DFT results

When I on the At site (I(At)) (2-fold site) in a sheet of LaAt₃ (1 out of 24) is calculated with DFT-HSE06, the ionization potential (IP) is 6.11 eV.

We ran PBEsol+DMFT on Zr on the Y site (Zr(Y)) in Y₂RuFe₃ (#194) (with 25% zirconium) and found that its largest screened d-shell local moment in the paramagnetic phase is 1.179 Bohr magnetons and its instantaneous d-shell moment (maximum over sites) is 2.117 Bohr magnetons.

We ran DFT-PBEsol on Ti₆O₁₁Cl (#8) (dopants on nearby sites) (remark: doubtful: the cell, or its vacuum, may be too small for this result) and found that its E_int of the pair (< 0 for attraction) is 0.536 eV.

We ran DFT-PBEsol on the (112̄0) surface of RuCo₃Ni₃ (#160) (6.3 Å thick) and found that its E_vac − EF is 4.62 eV.

We ran DFT-HSE06 on the (100) surface of Na₂TlPS₄ (#121) (7.0 Å thick) and found that its electron affinity is 2.98 eV.

We ran DFT-HSE06 on the (101̄0) surface of BaTlSb (#186) (12.6 Å thick) and found that its calculated electronic band gap is 0.67 eV.

We ran MACE-MPA-0 (machine-learned potential) on Hf3ZrIn3 (P63/m) and found that its polycrystalline shear modulus in the Voigt-Reuss-Hill approximation is 32.10 GPa, its Young's modulus E in the Hill approximation is 85.74 GPa, its second-order elastic constant C11 is 140.4 GPa, its second-order elastic constant C12 is 68.91 GPa, its second-order elastic constant C13 is 64.13 GPa and its second-order elastic constant C33 is 112.6 GPa.

We ran DFT (LDA) on Si on the Ti site (Si(Ti)) in delta′-Ti₂N (1 out of 20) (remark: doubtful: it includes the strain energy of another functional's geometry) and found that its substitution energy is 2.87 eV.

When a (10-10) film of TaW6 (about 10 Å thick ({541} on the underlying cubic axes)) is calculated with DFT-HSE06, the density of electronic states g(E) within roughly 0.2 eV on either side of the Fermi level is 0.466 states/eV per atom.

We ran DFT-r2SCAN on Tl on the In site (Tl(In)) in Ti₅In₂Bi (#139) (1 out of 8) and found that its substitution energy is 0.64 eV.

When Tl on the Cd site (Tl(Cd)) in BaCdS₂ (#62) (1 out of 8) is calculated with DFT-PBEsol, the cell parameter a is 7.197 angstrom, the unit-cell parameter b is 4.171 angstrom, the unit-cell parameter c is 13.86 angstrom, the average of the 5 shortest interatomic distances from the doping site is 2.820 angstrom and the per-atom volume change ΔV/V0 is 1.360 %.

When the (11-20) surface of Cu2AsCl (P3m1) (8.3 Å film) is calculated with DFT-r2SCAN, the nearest-neighbor distance averaged over all atoms is 2.248 angstrom, the film thickness measured between the outermost atomic centers is 8.772 angstrom and the minimum interatomic distance is 2.170 angstrom.

When Pb substituting for Ga in CaMgGa2 (P4/mmm) (1 in 16) is calculated with HSE12, the density of electronic states g(E) within roughly 0.4 eV on either side of the Fermi level is 0.281 states/eV per atom.

We ran PET-OMat-S (machine-learned potential) on LaAuSi (#187) and found that its second-order elastic constant C44 is 36.36 GPa, its Poisson's ratio (Voigt–Reuss–Hill average) is 0.302, its polycrystalline longitudinal sound velocity is 3.968 km/s, its transverse elastic wave velocity in the polycrystal is 2.112 km/s and its Debye temperature ΘD from the average sound velocity is 245.3 K.

When β-NiC₂O₄ is calculated with PBEsol+DMFT (remark: not the ground state), the largest screened d-shell local moment in the paramagnetic phase is 1.884 Bohr magnetons and the instantaneous d-shell moment (maximum over sites) is 1.916 Bohr magnetons.

When the (001) surface of Au₃Sn₂Ge₂ (#12) (6.2 Å thick) is calculated with DFT-PBEsol, the surface energy σ is 0.63 J m-2.

We ran DFT-HSE06 on Ge substituting for P (site 1 of 2) in NaYP2O7 (P21) (1 in 8) and found that its calculated largest energy gap near the Fermi level is 4.866 eV, its calculated HOMO-LUMO gap is 1.860 eV, its total magnetization of the cell is 1 Bohr magnetons and its maximum local spin moment is 0.688 Bohr magnetons.

We ran SCAN on Zr on the Pt site (Zr(Pt)) in PtN₂ (#205) (1 out of 8) (remark: doubtful: it includes the strain energy of another functional's geometry) and found that its substitution energy is -2.03 eV.

We ran DFT-HSE06 on the (112̄0) surface of V₂ZnN (#166) (5.7 Å thick) and found that its density of electronic states g(E) within roughly 0.2 eV on either side of the Fermi level is 0.373 states/eV per atom.

When TiTa₄Mo (#2) is calculated with OFR2, the density of electronic states g(E) within roughly 0.4 eV on either side of the Fermi level is 1.154 states/eV per atom.

We ran SevenNet-0 (machine-learned potential) on LiFe₃C (#221) and found that its V/N is 10.9 Å^3/atom.

We ran HISS on Sn₂PtS₂Se₄ (#156) and found that its calculated largest energy gap near the Fermi level is 0.998 eV and its calculated HOMO-LUMO gap is 0.998 eV.

We ran DFT-r2SCAN on the (001) surface of RuIr (#51) (9.4 Å thick) and found that its nearest-neighbor distance averaged over all atoms is 2.629 angstrom, its film thickness measured between the outermost atomic centers is 7.568 angstrom and its minimum interatomic distance is 2.619 angstrom.

We ran SCAN+rVV10 on the (001) surface of NaHF₂ (#58) (10.3 Å thick) (remark: doubtful: it includes the strain energy of another functional's geometry) and found that its surface energy σ is 0.41 J m-2.

When Ti₃Ru (#225) is calculated with PET-OMat-S (machine-learned potential) (remark: without LO-TO splitting), the ω_max(Γ) is 236 cm-1.

When Ti2Mo3Si3 (Ibam) is calculated with vdW-DF3-opt1, the density of electronic states g(E) within roughly 0.4 eV on either side of the Fermi level is 0.645 states/eV per atom.

When Al on the In site (Al(In)) in Ba₅InSi₂ (#69) (1 out of 4) is calculated with DFT-r2SCAN, the cell parameter a is 12.19 angstrom, the unit-cell parameter b is 12.19 angstrom, the unit-cell parameter c is 17.38 angstrom, the average of the 8 shortest interatomic distances from the doping site is 3.704 angstrom and the per-atom volume change ΔV/V0 is -0.418 %.

We ran HSEsol on RbO₂F₂ (#12) and found that its calculated electronic band gap is 0.00 eV.

We ran DFT-PBEsol on a neutral S-on-Se antisite (S(Se)) (next to 4 Zn) in HgZn₅S₄Se₂ (#1) (24-site supercell, all Δμ = 0 relative to the elemental phases) and found that its energy of formation is -0.22 eV.

When a neutral P-on-As antisite (P(As)) in Y₆As₂PTe₃ (#2) (36-site supercell, all Δμ = 0 relative to the elemental phases) is calculated with DFT-HSE06 (remark: doubtful: it includes the strain energy of another functional's geometry), the energy of formation is -0.16 eV.

We ran DFT-PBEsol on NaScGe2O6 (C2/c) and found that its calculated electronic band gap is 3.66 eV.

When Sr on the La site (Sr(La)) in CaLa₂CoBi (#10) (1 out of 12) is calculated with DFT-PBEsol, the density of electronic states g(E) within roughly 0.4 eV on either side of the Fermi level is 0.605 states/eV per atom.